{"compound": "MnFe2Ni", "space_group": "R-3m, No. 166", "method": "PBEsol+DMFT", "max. long-lived d moment (PM state) [Bohr magnetons]": 2.981, "max. instantaneous d moment [Bohr magnetons]": 3.327}
{"compound": "TaFeIrAl", "space_group": "F-43m", "method": "PBEsol+DMFT", "max. long-lived d moment (PM state) [Bohr magnetons]": 1.110, "max. instantaneous d moment [Bohr magnetons]": 1.907, "effective mass enhancement": 2.911}
{"compound": "MoPt", "space_group": "Amm2, No. 38", "method": "PBEsol+DMFT", "max. long-lived d moment (PM state) [Bohr magnetons]": 0.123, "max. instantaneous d moment [Bohr magnetons]": 1.781, "effective mass enhancement": 1.096}
{"compound": "NiPt", "space_group": "Pm-3m, No. 221", "method": "PBEsol+DMFT", "max. long-lived d moment (PM state) [Bohr magnetons]": 0.330, "max. instantaneous d moment [Bohr magnetons]": 1.068, "effective mass enhancement": 1.528}